When tetragonal Tl2Cd3Se4 [P-4m2] is calculated with r²SCAN+rVV10, the atomic volume is 28.7 A^3/atom. When SrMnAsF [P4/nmm] is calculated with r²SCAN, the atomic volume is 19.4 A^3/atom. We ran GGA-PBE on orthorhombic BaLaCuSe3 [Cmcm] and found that its atomic volume is 28.4 A^3/atom. We ran r²SCAN on triclinic Li2Ni3F12 [P-1] and found that its atomic volume is 10.6 A^3/atom.